| compound | theory | remark | enthalpy of reaction at 298 K [kJ mol⁻¹] |
|---|---|---|---|
| gas-phase reaction MoO2Br2 → MoO2Br + Br | optB88-vdW//PBE0-D3(BJ) | not checked against measurements | 366.0 |